Simulation summary

Crystal & Symmetry & Theory & Remark & Alloy formation enthalpy from the Cmc21 parent compounds MgZn2O3 and CdZn2O3 [meV/atom] \\
\hline
MgCdZn4O6 & #8 & r2SCAN & doubtful: it includes the strain energy of another functional's geometry & 10.77 \\